We ran LDA on wurtzite CdSe in P63mc (remark: doubtful: it includes the strain energy of another functional's geometry) and found that its formation energy is -0.5 eV per atom. In the lab, it shows a formation enthalpy of -32.6 kcal/mol (300 K).
When a sheet of As2Sb2SeTe2S3 is calculated with MACE-MPA-0 (machine-learned potential), the formation energy is -0.1 eV per atom.
We ran rVV10 on a 2D sheet of HfTiGe2Te8 in Cm (1 ML) and found that its formation energy is -0.3 eV per atom.
We ran LDA on Hf3W3C5N in P31m and found that its formation energy is -0.4 eV per atom.